{"formula": "monoclinic hafnium oxide", "case": "complex formed by C incorporated on the O sublattice and Sc incorporated on the Hf sublattice, charge +2, spin 1/2, on the O site with 3 Hf at a mean 2.08 Å, about C1 symmetry, nucleus: Hf with 7 O at 2.07 to 2.21 Å, 2.9 Å from the atom with the most spin", "xc": "PBEsol on HSE06 geometries", "remark": "the isotropic part lacks core polarization", "A_iso(¹⁷⁷Hf) [MHz]": 19.9, "dipolar ¹⁷⁷Hf hyperfine coupling constant T (A∥ = a_iso + 2T) [MHz]": 2.33}